Computed values

Q: What does GGA-PBE give for orthorhombic GeHfO₄ (Cmmm)?
A: The CBM effective mass is 0.33 mₑ.

Q: What does optB86b-vdW give for a sheet of WSeTe (two layers, turned 180°, Te over a hollow) (remark: doubtful)?
A: The VBM depth below vacuum is 5.45 eV.